## Hg2SnGeP4 (I-4)
PBEsol results
average volume per atom: 24 Å³ per atom

## LaH2Br (R-3m), at 6 GPa
HISS results
theoretical VBM–CBM gap: 3.7 eV

## AuKCsAs (Ama2), using the RbKAuAs cell parameters
SCAN+rVV10 results
theoretical minimum direct band gap: 1.327 eV

## Y2LaF3At6 (Cm)
r2SCAN+D3(BJ) results
average volume per atom: 31 Å³ per atom

## Al2BiLaO6 (Imm2)
AM05 results
hole effective mass (harmonic mean over directions): 1.393 m0

## Al2GaInAs2Sb2 (P2)
HSE06 results
theoretical VBM–CBM gap: 0.9 eV

## ZnCuTi4 (P4/mmm)
r2SCAN results
average volume per atom: 16 Å³ per atom

## SnInZn4Zr6 (I4/mmm)
r2SCAN+D3(BJ) results
average volume per atom: 19 Å³ per atom

## ordered Sr0.75Ca0.25F2 (I4/mmm)
SevenNet-0 (machine-learned potential) results
remark: without LO-TO splitting
highest-frequency Γ mode without LO–TO splitting: 343 1/cm

## KNaAg2Se2 (P-3m1)
WC results
theoretical VBM–CBM gap: 0.0 eV

## AgAuCl4 (silver tetrachloroaurate) (C2/c), biaxial ε∥ = +1%, (001) plane
HSE06+D3(BJ) results
minimum optical phonon frequency ω_min at the Γ point (imaginary modes negative): 26.84 1/cm

## TiW2HfO8 (Imm2), using the HfZr2TiO8 cell parameters
r2SCAN results
average distance from each atom to its closest neighbor: 1.999 angstrom
mean bond length between the W site and its 6 nearest neighbours: 2.026 angstrom

## CuCo (Pm-3m)
HSE06 results
theoretical VBM–CBM gap: 0.0 eV

## NiCoIr10 (I4/mmm)
PBEsol results
magnetization M: 0.2 μB/atom

## CuZnInSe3 (Cm)
HISS results
CBM effective mass: 0.13 m0

## Mn2GeSe4 (Cmmm)
LDA results
remark: not the ground state
magnetization M: 0.0 μB/atom

## AlN (aluminum nitride) (R3m)
r2SCAN results
E_f: -1.6 eV atom⁻¹
observed: AlN (P63mc): formation enthalpy = -76.1 kcal/mol (298 K, dissociation pressure)

## In3Pd2Ni (P-3m1), using the Pd2PtIn3 cell parameters
LDA results
density of states within about 0.2 eV of the Fermi energy: 0.410 states/eV per atom

## TiTa4 (R-3m), -2.4% biaxial strain in the (0001) plane
mBEEF results
average volume per atom: 17 Å³ per atom

## Ag3Bi (Pmmn), on the lattice of Ag3Sb
r2SCAN-L results
theoretical VBM–CBM gap: 0.0 eV

## CuAuSrGe2 (I-4m2), ε_biax = +2.25% in the (001) plane, all other strains zero
r2SCAN results
minimum optical phonon frequency ω_min at the Γ point (imaginary modes negative): 10.01 1/cm

## RuAsSe (P2_1/c)
HSE06 results
theoretical VBM–CBM gap: 1.3 eV

## BeRbP (P6_3/mmc)
PBEsol results
remark: doubtful
mean high-frequency relative permittivity: 6.848
average lattice thermal conductivity at 300 K: 12.30 W/m·K
κ_lat ⊥ c at 300 K: 16.35 W/m·K
lattice thermal conductivity in the c direction at 300 K: 4.209 W/m·K
mean phonon thermal conductivity κph at 300 K, excluding phonon-isotope scattering: 12.34 W/m·K
long-wavelength refractive index n∞ averaged over polarisation directions: 2.617

## LiAgAl2Te3Se (Cm)
PET-OMat-S (machine-learned potential) results
vt (polycrystal): 1.846 km/s
Debye characteristic temperature from elastic data: 200.2 K